First-principles data

Compound & Symmetry & Theory & Cs 5p orbital occupancy per atom & Centroid of the occupied Cs 5p PDOS (E$_{VBM}$ = 0) [eV] & Ag 4d orbital occupancy per atom & Centroid of the occupied Ag 4d PDOS (E$_{VBM}$ = 0) [eV] & Br 4p orbital occupancy per atom & Centroid of the occupied Br 4p PDOS (E$_{VBM}$ = 0) [eV] \\
\hline
Cs$_{2}$AgCaBr$_{5}$ & Cmc2$_{1}$ & r²SCAN+rVV10 & 6.0 & -7.12 & 9.9 & -2.06 & 5.7 & -1.90 \\